N dangling bond (backed by three Si) with added H near the interface of Si3N4 on Si(111), 5.1 Å into the amorphous Si3N4 from interface 1 by DFT-HSE06 (remark: one site in one model; a lower structure may be missing; not checked against measurements) -> binding energy (positive if bound) relative to interstitial H 5.4 Å into the amorphous Si3N4 (Fermi level at the VBM of Si) 1.27 eV, binding energy (positive if bound) relative to interstitial H 5.4 Å into the amorphous Si3N4 (Fermi level at mid-gap of Si) 1.27 eV, binding energy (positive if bound) relative to interstitial H 5.4 Å into the amorphous Si3N4 (Fermi level at the CBM of Si) 0.92 eV